Computed values

compound & space group & system & method & remark & volume [Å³/atom] \\
\hline
BaZrN$_{2}$ & P4/nmm & - & PBEsol & doubtful: two programs disagree under PBEsol & 17.9 \\
Ga$_{2}$SeS & R3m & -1% uniaxial strain along [1-100] & LDA & - & 22.0 \\
BaLaNb2O6 & P4/mmm & - & MACE-MPA-0 (machine-learned potential) & - & 13.9 \\
MnNi$_{4}$ & Immm & - & PBEsol & - & 10.6 \\
In4P3Sb & Pmm2 & - & PET-OMat-S (machine-learned potential) & - & 28.7 \\
RbSrCaO$_{6}$I & R3 & - & SevenNet-l3i5 (machine-learned potential) & - & 16.8 \\
Ba$_{2}$WO$_{5}$ & Pnma & - & PET-MAD-S 1.6 (machine-learned potential) & - & 15.3 \\
HfCoZn & Cmcm & -0.75% uniaxial strain along [100] & r²SCAN & - & 14.8 \\